Simulation summary

With LAK on r2SCAN geometries, we obtain for an O atom (bonded to 2 In and 2 Ga; 3.19 Å from the defect) at an O vacancy (charge +2; the missing O was bonded to 1 In and 2 Ga; nearest metals Ga at 1.9 Å, Ga at 2.2 Å, In at 2.7 Å, Ga at 3.2 Å and Zn at 3.5 Å) in low-density non-crystalline InGaZnO4 (mass density 5.24 g/cm³) (remark: such values missed their lab check; a learned potential made the glass) a C_Q (e²qQ/h) of ¹⁷O of 2.63 MHz.